Simulation summary

Crystal; Case; Theory; Remark; Energy of the initial state relative to the neutral dangling bond alone, H2 in the gas and a hole at the valence edge of Si0.5Ge0.5 [eV]; Energy of the transition state relative to the neutral dangling bond alone, H2 in the gas and a hole at the valence edge of Si0.5Ge0.5 [eV]; Energy of the final state relative to the neutral dangling bond alone, H2 in the gas and a hole at the valence edge of Si0.5Ge0.5 [eV]
Si dangling bond with one Ge, one O and one Si neighbour near the interface of HfO₂/SiO₂ on (001)-oriented Si₀.₅Ge₀.₅ strained to Si; 0.7 Å into the Si0.5Ge0.5 from interface 1, the upper (001) face of Si0.5Ge0.5 against SiO2, total charge +1, reaction: Si-H + H on an anion → bare Si + H2; DFT-HSE06; "one path at one site in one model; this method missed its lab check"; 0.06; 0.32; 0.10